Computed values

clean monoclinic HfO2(001) surface, surface Hf atom (bonded to 6 O, and to Cl of the adsorbate; 1.1 Å below the adsorbate-free surface's top heavy atom; one of 2 alike) beside intact adsorbed SiCl4, coverage 0.95 per nm²
functional: r2SCAN ΔSCF on r2SCAN+rVV10 geometries
remark: its lab check passed, but had no case like this; the surface is metastable, as it has a lower form; its calibration, in a metal, may not carry over; at best metastable, as a reacted form is lower; less sure for a transition metal in a compound
binding energy E_b of the hafnium 4f7/2 level with respect to the vacuum level of the surface without adsorbates (calibrated to one measured line): 22.29 eV